## [Zr(C2H3O2)2(OH)3]⁻(aq), pentagonal bipyramidal, singlet, ligand bound by 4 carboxyl O; ligand, in any protonation state: acetate
ωB97M-V/SMD//B3LYP-D4 with 12 explicit outer waters results
net intrinsic atomic orbital charge of the outer-sphere water molecules: -0.42 e

## [Zn(CH2N5)2(OH)(H2O)]⁻(aq), tetrahedral, singlet, ligand bound by 2 ring N; ligand, in any protonation state: 5-aminotetrazolate
ωB97M-V/SMD//B3LYP-D4 with 12 explicit outer waters results
net intrinsic atomic orbital charge of the outer-sphere water molecules: -0.43 e

## [CeF5(OH)]²⁻ in aqueous solution, octahedral coordination, spin singlet
ωB97M-V/SMD//B3LYP-D4 with 12 explicit outer waters results
net intrinsic atomic orbital charge of the outer-sphere water molecules: -0.50 e